Computed values

monoclinic ordered Ga0.125Al0.875N in Cm, #8, Pt_Ga, chemically ordered alloy by DD-RSH-CAM → shortest Pt–N separation, defect charge 0 2.08 angstrom, Pt off-site displacement, q = 0 0.02 angstrom, shortest Pt–N separation, defect charge -1 2.11 angstrom, Pt off-site displacement, q = -1 0.15 angstrom, shortest Pt–N separation, defect charge -2 2.06 angstrom, Pt off-site displacement, q = -2 0.43 angstrom